The point defect Ca_In in bixbyite In2O3 (C2-symmetric In site, charge +1, no free-carrier scattering) was studied in HSE06 (partly with r²SCAN force constants) + T-matrix and Boltzmann transport (remark: the same calculation in r2SCAN missed its lab check on dopants that give free carriers; the defect's scattering is probably a little low), where its lattice thermal conductivity κ_L (300 K, 1e17 defects/cm³) equals 12.8 W/m·K, its 300 K lattice thermal conductivity at a defect density of 1E18 cm-3 equals 12.7 W/m·K, its κ_lat(300 K) at a defect concentration of 1×10¹⁹ cm⁻³ equals 12.5 W/m·K, its κ_ph (T = 300 K, N_def = 1 × 10²⁰ cm⁻³) equals 11.1 W/m·K and its κ_ph (T = 300 K, n_def = 1 × 10²¹ cm⁻³) equals 6.76 W/m·K.
The point defect Hf_Ga in cubic GaAs (neutral, 1 unpaired electron) was studied in HSE06 (partly with r²SCAN force constants) + T-matrix and Boltzmann transport (remark: the same calculation in r2SCAN missed its lab check; leaves out scattering by the defect's spin or reorientation; from a small supercell, whose images affect the defect strongly; the force constants are rough), where its lattice thermal conductivity κ_L (300 K, 1e17 defects/cm³) equals 46.1 W/m·K, its 300 K lattice thermal conductivity at a defect density of 1E18 cm-3 equals 44.9 W/m·K, its κ_lat(300 K) at a defect concentration of 1×10¹⁹ cm⁻³ equals 38.2 W/m·K, its κ_ph (T = 300 K, N_def = 1 × 10²⁰ cm⁻³) equals 22.4 W/m·K and its κ_ph (T = 300 K, n_def = 1 × 10²¹ cm⁻³) equals 8.64 W/m·K.